Calculated properties

Calculations on TS2 for the aqueous ClO⁻ oxidation of the Ge-Si bond in the Ge(SiH3)2(OH)-SiH3 cluster model of SiGe (3 further explicit waters, etchant at 1 mol/L, multistep oxidation; at this point: Ge-O forms, Ge-Si breaks and O-Cl breaks) with B3LYP-D4/C-PCM yield a d(Ge–Si) for the bond to the leaving group of 2.463 angstrom, an absolute value of the imaginary frequency of 216 1/cm, a r(Ge–O, forming) of 2.852 angstrom and an attack angle relative to the bond to the leaving group of 40 deg.

With B3LYP-D4/C-PCM, we obtain for the intermediate in the aqueous cleavage of the Ge-Si bond of Ge(OH)F2-SiH3 (a cluster model of SiGe) by F⁻ (3 further explicit waters, etchant at 1 mol/L, associative path; at this point: adduct) a d(Ge–Si) for the bond to the leaving group of 2.390 angstrom.